Computed values

Task: estimate the MACE-MPA-0 (machine-learned potential) result for ordered AlSb₀.₇₅As₀.₂₅ [P-43m].
Answer: cell volume per atom 28.1 Å³ per atom